Computed values

Hg2Zn3S4Se (space group R3m) | PBEsol (remark: doubtful: the gap is so narrow that the bands may be inverted) | electron effective mass m* 0.06 m_0